DFT results

When ScVCo₂Sb₂ in #31 is calculated with r²SCAN, the incompressibility is 138 GPa. We ran r²SCAN on Y(SeO₄)Cl in #12 and found that its electron density-of-states effective mass is 3.3 mₑ, its effective density of states in the conduction band at 300 K is 1.5e+20 cm⁻³, its energy separation between the two lowest conduction bands is 0.50 eV, its effective mass of holes is 1.5 mₑ, its valence-band density-of-states effective mass is 8.4 mₑ and its 300 K effective density of valence-band states N_V is 6.1e+20 cm⁻³. When PbV₆O₁₁ in #12 is calculated with r2SCAN+U, the ΔH_f is -2.4 eV/atom. When Cs₂RbSnF₆ in #166 is calculated with r²SCAN, the Cs 5p orbital occupancy per atom is 5.9, the occupied Cs 5p band centre relative to the VBM is -8.05 eV, the Rb 4p orbital occupancy per atom is 6.0, the occupied Rb 4p band centre relative to the VBM is -10.37 eV, the Sn 5s orbital occupancy per atom is 1.2 and the occupied Sn 5s band centre relative to the VBM is -4.71 eV. When NaUO₂(BO₃) in #57 is calculated with HSE, the calculated electronic band gap is 3.9 eV. When Ag₉O₂F₁₄ in #1 is calculated with r2SCAN+rVV10, the average Bader volume of Ag is 15.4 Å^3, the average Bader volume of O is 11.6 Å^3 and the average Bader volume of F is 12.9 Å^3. When MgAu₄ in #87 is calculated with r²SCAN, the elastic constant C11 is 170 GPa, the elastic constant C12 is 109 GPa, the elastic constant C13 is 117 GPa, the elastic constant C33 is 163 GPa, the elastic constant C44 is 41.5 GPa and the elastic constant C66 is 29.5 GPa. When stannite-type Cu₂MgSnSe₄ is calculated with r²SCAN, the band gap pressure coefficient is 45.0 meV/GPa, the calculated derivative of the band gap with respect to ln V is -2.68 eV, the calculated dE_g^dir/d ln V is -2.68 eV and the bulk modulus B is 59.5 GPa. When Sr₂NiAl₄Ge₂ in #139 is calculated with r²SCAN, the ε_2 at 0.5 eV excluding the intraband (Drude) term is 21, the ε_2 at 0.75 eV excluding the intraband (Drude) term is 15, the ε_2 at 1 eV excluding the intraband (Drude) term is 11, the ε_2 at 1.25 eV excluding the intraband (Drude) term is 7.7, the ε_2 at 1.5 eV excluding the intraband (Drude) term is 9.6 and the ε_2 at 2 eV excluding the intraband (Drude) term is 20. We ran r2SCAN+rVV10 on C₆H₄B₂O₄ in #61 and found that its electron band mass is 8.50 mₑ. We ran r2SCAN+rVV10 on CsNa₂Bi in #164 and found that its avg. Bader charge (Cs) is 0.61 e, its avg. Bader charge (Na) is 0.76 e and its avg. Bader charge (Bi) is -2.14 e. We ran r2SCAN+rVV10 on La₄GeBiSe₂ in #10 and found that its plasma energy ħω_p is 3.11 eV, its rms electron group velocity at E_F is 6.24 ×10⁵ m/s, its resistivity–mean free path product (ρλ) is 31.9 ×10⁻¹⁶ Ω m², its ω_p,min is 2.99 eV, its maximum plasma frequency is 3.21 eV and its product of resistivity and electron mean free path along the most favourable axis is 30.4 ×10⁻¹⁶ Ω m².